Calculated properties

ordered Cs0.5Li0.5BeI2Cl (P1) / GW (G0W0 from r²SCAN) / calculated band gap 6.7 eV